DFT results

Calculations on MoN2Ta [#174] with PBEsol yield a C33 of 592.1 GPa, a C44 of 131.2 GPa and a Poisson's ratio (Voigt–Reuss–Hill average) of 0.337.

With PBE, we obtain for AlGa2InO6 [#146] a C33 of 291.0 GPa, a C44 of 72.00 GPa, a frequency of the highest optical mode at Γ in the computed cell of 648.2 cm^-1, a ΔE_mix vs. R3 AlGa3O6 and R3 AlIn3O6 of 12.79 meV/atom, a Poisson's ratio (Voigt–Reuss–Hill average) of 0.298 and an aggregate compressional wave velocity VP of 7.054 km s⁻¹.

With r2SCAN+rVV10, we obtain for Co3IrSi4 [#146] a C33 of 439.5 GPa, a C44 of 110.0 GPa and a Poisson's ratio (Voigt–Reuss–Hill average) of 0.308.

With PBE, we obtain for C3Ta2V [#164] a C33 of 527.9 GPa and a C44 of 234.4 GPa.